r²SCAN+rVV10 gives a complex of one sulfur vacancy and 2 hydrogen atoms near the interface of amorphous HfO2 on single-layer MoS2 (interface 1, 1.5 Å deep in the monolayer MoS2) (remark: one site in one model; the passivant doesn't stay bonded at the defect; its depth differs with its charge; not checked against measurements) a reaction energy for passivation exchanging atoms with gas-phase H2, Fermi level at mid-gap of monolayer MoS2, exothermic negative of -2.18 eV.
HISS gives a •N≡Ga3 dangling bond with an added H, near the interface of Si3N4 on GaN(1-100) (distance from interface 2 into the GaN: 1.1 Å) (remark: one site in one model; a lower structure may be missing; not checked against measurements) a ΔE_rxn for passivation at EF = (EC + EV)/2 of GaN (molecular H2 reservoir, negative = exothermic) of -2.48 eV.
HISS predicts that missing O atom with 2 H atoms added, near the boundary of amorphous Al2O3 on amorphous SiO2 (in the amorphous Al2O3, 2.6 Å away from interface 1) (remark: one site in one model; a nearby site is lower; a lower state of another sort isn't counted; a lower structure may be missing; the passivant doesn't stay bonded at the defect; includes a wider rearrangement of the stack; not checked against measurements) has a passivation reaction energy referenced to H2 molecules, with the Fermi level at mid-gap of amorphous Al2O3 (negative = exothermic) of -1.10 eV.
DFT-r2SCAN gives a Si dangling bond (backed by two Si and one O) with added H near the interface of HfSiO4 on Si(001) (0.7 Å into the Si from interface 1, the upper (001) face of Si against HfSiO4) (remark: one site in one model; a lower structure may be missing; the same calculation in HSE06 missed its lab check) an energy of the passivation reaction with respect to free H2 molecules, for a Fermi level at the center of the Si bandgap (negative values exothermic) of -1.23 eV.
DFT-HSE06 predicts that a Si dangling bond (backed by two Si and one O) with added H near the interface of Al2O3/SiO2 on Si(001) (0.6 Å into the Si from interface 1, the upper (001) face of Si against SiO2) (remark: one site in one model; a lower structure may be missing; this method missed its lab check) has an energy of the passivation reaction with respect to free H2 molecules, for a Fermi level at the center of the Si bandgap (negative values exothermic) of -1.36 eV.
HISS gives a Si vacancy with 4 extra H atoms near the SiO2/strained-Si0.75Ge0.25(110) interface, strained to Si (distance from interface 1 into the Si0.75Ge0.25: 2.9 Å) (remark: one site in one model; includes a wider rearrangement of the stack; its rebonding leaves an atom further out short of a bond; not checked against measurements) a ΔE_rxn for passivation at EF = (EC + EV)/2 of Si0.75Ge0.25 (molecular H2 reservoir, negative = exothermic) of -2.10 eV.
DFT-HSE06 gives N on Si's site with added H near the interface of nitrided SiO2 on 4H-SiC(11-20) (d = 2.3 Å into 4H-SiC from interface 1) (remark: one site in one model; includes a wider rearrangement of the stack; the passivant doesn't stay bonded at the defect; not checked against measurements) a reaction energy of defect passivation against molecular H2, with the Fermi level half the band gap above the 4H-SiC valence band edge (positive if endothermic, negative if exothermic) of -0.76 eV.
DFT-HSE06 gives a Ga vacancy with added H near the interface of amorphous SiO2 on β-Ga2O3(-201) (distance into β-Ga2O3 from interface 1: 2.5 Å) (remark: one site in one model; includes a wider rearrangement of the stack; not checked against measurements) a passivation reaction energy (negative if exothermic) exchanging atoms with H2 molecules (Fermi level at mid-gap of β-Ga2O3) of -1.39 eV.
HISS predicts that Si on Ga's site with added H near the interface of Al2O3 on cation-terminated In0.5Ga0.5As(001) (3.7 Å into the In0.5Ga0.5As from interface 1, the upper cation-terminated (001) face of In0.5Ga0.5As against Al2O3) (remark: one site in one model; the passivant doesn't stay bonded at the defect; includes a wider rearrangement of the stack; not checked against measurements) has a ΔE_rxn for passivation at EF = (EC + EV)/2 of In0.5Ga0.5As (molecular H2 reservoir, negative = exothermic) of 0.68 eV.